Simulation summary

Within PBEsol on HSE06 geometries, a substitutional Os impurity (Os(C)) in carbon (C) (space group #227) (charge -1, spin 1/2, about C3v symmetry, nucleus: C with 4 C at 1.50 to 1.56 Å and 1 Os at 2.49 Å, 2.49 Å from the atom with the most spin, mean of 3 alike) is found to have an isotropic ¹³C hyperfine coupling a of -6.71 MHz, an axial ¹³C hyperfine coupling b (A∥ = a + 2b) of -0.85 MHz and a net spin on the atom (in its Voronoi cell) of 0.015 electrons.
Re incorporated on the Si sublattice (Re(Si)) in 4H-carborundum (space group #186) (4H polytype, charge +2, spin 1/2, on the quasi-cubic site of Si, about C1 symmetry, nucleus: C with 3 Si at 1.92 to 1.96 Å and 1 Re at 1.95 Å, 1.95 Å from the atom with the most spin) was studied in HSE06, where its isotropic ¹³C hyperfine coupling a equals -15.6 MHz, its axial ¹³C hyperfine coupling b (A∥ = a + 2b) equals 3.60 MHz, its net spin on the atom (in its Voronoi cell) equals 0.025 electrons, its net s spin on the atom (in its PAW sphere) equals -0.002 electrons and its net p spin on the atom (in its PAW sphere) equals -0.002 electrons.